{"compound": "BaTaTeO6", "space_group": "P-31c", "method": "HSE06", "calculated band gap with spin-orbit coupling [eV]": 0.00}
{"compound": "YIr4Zn8", "space_group": "I4/mmm", "method": "r²SCAN", "calculated band gap with spin-orbit coupling [eV]": 0.00}
{"compound": "Ba2SrBiO5", "space_group": "Cmc21", "method": "HSE06", "calculated band gap with spin-orbit coupling [eV]": 0.00}
{"compound": "Sc5As2Te2", "space_group": "Cmce", "method": "r²SCAN", "calculated band gap with spin-orbit coupling [eV]": 0.00}
{"compound": "K4Rh3IrS8", "space_group": "R-3m", "method": "r²SCAN", "calculated band gap with spin-orbit coupling [eV]": 1.16}
{"compound": "Pd9AuSn2", "space_group": "P4/mmm", "method": "r²SCAN", "calculated band gap with spin-orbit coupling [eV]": 0.00}
{"compound": "monoclinic SnY3Se2", "space_group": "No. 15", "method": "HSE06", "calculated band gap with spin-orbit coupling [eV]": 0.00}
{"compound": "monoclinic GaAu3Ba3", "space_group": "No. 12", "method": "r²SCAN", "calculated band gap with spin-orbit coupling [eV]": 0.00}
{"compound": "tetragonal Cu4PtPd15", "space_group": "No. 123", "method": "r²SCAN", "calculated band gap with spin-orbit coupling [eV]": 0.00}
{"compound": "Ti13Sn3", "space_group": "Amm2", "method": "r²SCAN", "calculated band gap with spin-orbit coupling [eV]": 0.00}
{"compound": "cubic Mn4TaMg", "space_group": "No. 216", "method": "r²SCAN", "calculated band gap with spin-orbit coupling [eV]": 0.00}
{"compound": "orthorhombic Al2IrCa", "space_group": "No. 62", "method": "r²SCAN", "calculated band gap with spin-orbit coupling [eV]": 0.00}
{"compound": "rhombohedral Au2AgPtSc4", "space_group": "No. 166", "method": "r²SCAN", "calculated band gap with spin-orbit coupling [eV]": 0.00}
{"compound": "Sn2BiSb", "space_group": "R-3m", "method": "HSE06", "calculated band gap with spin-orbit coupling [eV]": 0.00}
{"compound": "hexagonal SnAgLa", "space_group": "No. 186", "method": "r²SCAN", "calculated band gap with spin-orbit coupling [eV]": 0.00}
{"compound": "ThNi2Zn", "space_group": "R-3m", "method": "r²SCAN", "calculated band gap with spin-orbit coupling [eV]": 0.00}